Within SOGGA, Nb4CrSi3 (space group I4/mcm) is found to have a density of states N(E) averaged over approximately E_F ± 0.4 eV of 0.650 states/eV per atom.

Within DFT-r2SCAN, Zr4RhGe (space group I422) is found to have a density of states N(E) averaged over approximately E_F ± 0.4 eV of 0.935 states/eV per atom.

Si substituting for As in Cu3AsS4 (space group P-43m) (1 in 4) was studied in DFT-PBEsol, where its density of states N(E) averaged over approximately E_F ± 0.4 eV equals 0.418 states/eV per atom.

Within DFT-PBEsol, the point defect Ta_{Cr} in FrCrN2 (space group Fd-3m) (1 out of 8) is found to have a density of states N(E) averaged over approximately E_F ± 0.4 eV of 0.417 states/eV per atom.